Computed values

At the DFT-PBEsol level, a nanosheet of WSSe (R3m) (N = 5 layers) (remark: doubtful) shows a work function of 5.65 eV.